Simulation summary

β-Si3N4(0001) with 6.0 NH2 and 6.0 NH per nm², N atom (in C4H15HfN4; bonded to 2 C and Hf; one of 2 alike) of the adsorbed product of the step N-Hf(NMe2)3* + N2H4 → N-Hf(NMe2)2(NHNH2)* + HNMe2 (earlier: Hf(NMe2)4 binds at N-H and loses NMe2 as HNMe2), coverage 0.67 per nm² by r2SCAN ΔSCF on r2SCAN+rVV10 geometries (remark: not checked against measurements; the product may have lower forms) -> N 1s core-electron binding energy shift (ΔCEBE) relative to N coordinated by 2 C and one Hf in the free TDMAH molecule -1.75 eV, initial-state (IS) shift of the N 1s core-electron binding energy from that of N attached to 2 C and Hf in gaseous Hf[N(CH₃)₂]₄ -0.94 eV, core-hole screening contribution to the N 1s core-level shift with respect to N bound to 2 C and Hf in gas-phase TDMAH -0.81 eV
bare Mo(110) slab, MoCl5 adsorbed on a full inhibitor layer of butanal (bound by butanal → C4H7O* + ½ H2; 5.9 per nm²), less one molecule per cell,, supercell area of 1.54 nm² by r2SCAN+rVV10 (remark: the adsorbed precursor is ionized, so this holds only at about one per cell) -> closest Cl···H contact, Cl of the molecule to H of an inhibitor 2.66 Å, height of the precursor Mo atom above the topmost heavy atom of the undisturbed layer 1.1 Å, net QTAIM (Bader) charge of the adsorbed species -0.81 e
bare Ru(0001) slab, (1,3-cyclohexadiene)(p-cymene)ruthenium adsorbed on a full inhibitor layer of bis(dimethylamino)dimethylsilane (bound by SiMe2(NMe2)2 → SiC6H17N2* + ½ H2; 1.9 per nm²), less one molecule per cell,, supercell area of 1.57 nm² by r2SCAN+rVV10 (remark: it binds more strongly between the inhibitors) -> nearest-neighbor distance from the molecule's H to surface Ru 2.79 Å, height of the precursor Ru atom above the topmost heavy atom of the undisturbed layer 0.3 Å, net QTAIM (Bader) charge of the adsorbed species -0.09 e
TiN(111), with a full layer of O in the places of the next N, and H on one O in three, reaction O-H* + HfCpCl3 → O-HfCl3* + CpH (HfCpCl3 = trichloro(cyclopentadienyl)hafnium), 0.93 nm² cell by r2SCAN+rVV10 (remark: this method missed its lab check on barriers) -> reaction barrier from the adsorbed state 1.07 eV, energy of the transition state with respect to the separated reactants 0.14 eV
a 3-atom Cu cluster on fluorinated α-Al2O3(0001), with 15.3 bridging F per nm², lowest form found, unreacted with the surface by DFT (PBEsol) (remark: the same calculation in r2SCAN+rVV10 missed its lab check) -> Eb/n relative to isolated adatoms (positive = attractive) 1.44 eV, E_(N−1) + E1 − EN (adsorbed clusters and isolated adatom) 1.76 eV, formation energy per atom with respect to bulk metal 2.62 eV, Eb = (E_slab + n E_atom − E_cluster/slab)/n 1.46 eV
HfNi2Si2 (space group I4/mmm), r2SCAN-optimized geometry by r2SCAN with spin–orbit coupling -> Sharvin conductance per unit area through the (001) plane 0.903 ×10¹⁵ S/m², Sharvin conductance per unit area through the (100) plane 0.691 ×10¹⁵ S/m², Sharvin conductance per unit area through the (110) plane 0.660 ×10¹⁵ S/m², Sharvin conductance per unit area through the (101) plane 0.736 ×10¹⁵ S/m², Sharvin conductance per unit area through the (111) plane 0.672 ×10¹⁵ S/m²
AlBaFGe (space group P4/nmm), r2SCAN-optimized geometry by r2SCAN with spin–orbit coupling + Boltzmann transport with a constant mean free path (remark: not checked against measurements) -> Δρ⊥/ρ0 (orbital, averaged over three axes, Bλ = 100 T·nm) 7.2 %, Δρ⊥/ρ0 (orbital, averaged over three axes, Bλ = 1000 T·nm) 200 %, ordinary (orbital) longitudinal magnetoresistance averaged over three axes at a field–mean-free-path product of 100 T nm 4.8 %, ordinary (orbital) longitudinal magnetoresistance averaged over three axes at a field–mean-free-path product of 1000 T nm 36 %
β-Ga2O3 (space group C2/m), interstitial Si by r2SCAN meta-GGA (remark: this charge state isn't settled) -> silicon Bader net charge at a total defect charge of +4 3.31 e, silicon Bader net charge at a total defect charge of +2 2.54 e
(Ca, Zr)-codoped w-AlN with Ca on 4.17% and Zr on 4.17% of cation sites, cell and ions relaxed to zero stress, one Al44Ca2Zr2N48 SQS cell, single ferroelectric domain by HSE06 hybrid DFT (remark: not checked against measurements) -> piezoelectric coefficient e33 1.75 C/m2, piezoelectric coefficient e31 -0.63 C/m2, piezoelectric coefficient e15 -0.33 C/m2, effective piezoelectric stress coefficient e31,f of a clamped film -1.26 C/m2
V_O near the GeO2/Ge(001) interface, 0.8 Å from interface 2 into the Ge, bonded to 2 Ge atoms by r2SCAN meta-GGA (remark: one site in one model; shallow levels aren't counted) -> thermodynamically stable charge state across the entire band gap of Ge 0.00 e
wurtzite Al0.83Sc0.17N containing 2.08 at.% indium relative to total cations, stress-free, one Al39Sc8InN48 SQS, homogeneous ferroelectric reversal along the path through the layered-hexagonal nonpolar reference by r2SCAN meta-GGA (remark: not checked against measurements) -> polarization switching barrier 171.8 meV per formula unit, energy of the polarization-reversed state with respect to the starting state, for a fixed dopant arrangement 1.4 meV per formula unit, Ps along c (ΔP/2) 124.1 μC cm⁻²
the gas-phase ion-pair formation e⁻ + MoCl5(NMe3) → MoCl5⁻ + NMe3⁺ + e⁻ by B2GP-PLYP-D3(BJ)//ωB97X-D3(BJ) (remark: not checked against measurements) -> thermodynamic energy threshold E_thr at 0 K 4.74 eV
α-cristobalite SiO2(101) with 4.9 single silanols per nm², surface O atom (bonded to H and Si, and to Al of the adsorbate; donating an H bond to O; level with the adsorbate-free surface's top heavy atom) beside intact adsorbed AlEt3, coverage 0.61 per nm² by PBEsol ΔSCF on r2SCAN+rVV10 geometries (remark: its lab check passed, but had no case like this) -> EB(O 1s) (adsorbate-free surface E_vac = 0, calibrated to one experimental line) 539.15 eV, ΔEB(O 1s) relative to the substrate line 1.21 eV
In-Ga-Zn oxide (amorphous, 3:1:2 metal atomic ratio), O atom (bonded to 2 Ga and 1 Zn; 2.89 Å from the defect) at interstitial H (charge +1; as a hydroxyl; nearest metals Zn at 2.2 Å, Ga at 2.5 Å, Ga at 2.8 Å, Zn at 2.8 Å and In at 3.0 Å) by r2SCAN meta-GGA (remark: such values missed their lab check; a learned potential made the glass) -> ¹⁷O quadrupole coupling C_Q (eQV_zz/h) 5.69 MHz, quadrupole asymmetry parameter η 0.31
ionization of [Cd(C3H4N2)(H2O)5]²⁺ in water to H⁺ and the conjugate base [Cd(C3H4N2)(OH)(H2O)4]⁺, ligand, in any protonation state: imidazole by ωB97M-V/SMD//B3LYP-D4 with no outer waters and a literature proton hydration energy (remark: this method missed its lab check; the method's mean absolute error on like measurements is 4.1 log units) -> −log₁₀ Ka (T = 25 °C) 9.9, standard Gibbs energy of reaction (ΔrG°) at 25 °C 56.5 kJ/mol
interstitial hydrogen in low-density amorphous InGaZnO4 (5.53 g/cm³), EF at CBM, ½H2 as reference state, 168-atom structure no. 7 by r2SCAN meta-GGA (remark: a learned potential made the glass; the activation energy is too high, to judge by measurements) -> formation plus migration energy for long-range diffusion, from the lowest-energy site, charge state +1 0.11 eV
gas-phase dissociative electron attachment e⁻ + Et2S → CH3CH2S⁻ + C2H5, parent molecule: diethyl sulfide by B2GP-PLYP-D3(BJ)//ωB97X-D3(BJ) (remark: not checked against measurements) -> thermodynamic energy threshold E_thr at 0 K 1.13 eV
substrate-free Hf0.5Zr0.5O2 film with a thickness of 8 cation layers, cut parallel to the (101) plane of the polar Pca21 crystal, polar axis c, Hf and Zr in alternate planes, at -1.5% biaxial strain, bare, faces named by its polarization as cut by HSE06 on r2SCAN+rVV10 geometries (remark: not checked against measurements) -> total energy of the uncleaved crystal at matching strain relative to that of undeformed monoclinic bulk (space group P21/c) 85.2 meV per cation
gaseous OSFO2 by ωB97M-V//ωB97X-D3(BJ) (remark: not checked against measurements) -> adiabatic electron affinity EA_ad 5.22 eV
Rh(111) (clean surface), C atom (bonded to 3 H and Al) of intact adsorbed AlMe3, adsorbate coverage of 1.01 per nm² by r2SCAN ΔSCF on r2SCAN+rVV10 geometries (remark: not checked against measurements) -> C 1s binding energy shift relative to C bonded to 3 H and Al in gas-phase trimethylaluminum, with the work function of the adsorbate-free surface added -1.07 eV, initial-state part of the C 1s shift (relative to C bonded to 3 H and Al in gaseous AlMe3, after adding the adsorbate-free surface's work function) 0.87 eV, final-state (screening) part of the C 1s shift (relative to C bonded to 3 H and Al in gaseous AlMe3, after adding the adsorbate-free surface's work function) -1.94 eV
product complex of the gas-phase protolysis Mo(CH2CHCH2)Cp(CO)2 + HI → MoCpI(CO)2 + CH3CHCH2, 2S+1 = 1 by ωB97X-D3(BJ) -> Mo–C separation for the bond that undergoes scission in the reaction 2.28 Å, Mo-C MBO (bond broken on reaction) 1.25, H–I separation for the bond that undergoes scission in the reaction 5.04 Å, H-I MBO (bond broken on reaction) 0.00, separation of the molybdenum and iodine atoms between which the reaction forms a bond 2.81 Å, MBO(Mo–I) for the bond formed during the reaction 0.91
anatase TiO2 co-doped with 2 Y and 1 Mo on Ti sites per 8 formula units, relaxed to zero stress, lowest-energy configuration sampled by HSE06 on r2SCAN+rVV10 geometries (remark: the same calculation in r2SCAN+rVV10 missed its lab check; the anatase cell is partly reconstructed; these methods wrongly put other TiO2 phases below rutile) -> total energy referenced to the rutile polymorph -104.1 meV per formula unit
adsorbate-free (111) surface of CoSi2 with Si/Co/Si as its top three atomic layers, Hf atom (bonded to 4 N, and to 3 Co of the surface) of intact adsorbed Hf(NEtMe)4, adsorbate coverage of 0.91 per nm² by r2SCAN ΔSCF on r2SCAN+rVV10 geometries (remark: not checked against measurements; less sure for a transition metal in a compound) -> core-level Hf 4f7/2 binding-energy shift (relative to Hf bonded to 4 N in gaseous Hf(NEtMe)4, after adding the adsorbate-free surface's work function) 1.01 eV, initial-state part of the Hf 4f7/2 shift (relative to Hf bonded to 4 N in gaseous Hf(NEtMe)4, after adding the adsorbate-free surface's work function) 3.40 eV, final-state (screening) part of the Hf 4f7/2 shift (relative to Hf bonded to 4 N in gaseous Hf(NEtMe)4, after adding the adsorbate-free surface's work function) -2.39 eV
amorphous In-Ga-Zn oxide (In:Ga:Zn = 1:1:2), O atom (bonded to 1 Ga and 3 Zn; 3.23 Å from the defect) at interstitial H (charge +1; as a hydroxyl; nearest metals Zn at 2.5 Å, Zn at 2.6 Å, In at 2.8 Å, Zn at 2.8 Å and Zn at 2.9 Å) by HSE06 on r2SCAN geometries (remark: such values missed their lab check; a learned potential made the glass) -> ¹⁷O quadrupole coupling C_Q (eQV_zz/h) 3.56 MHz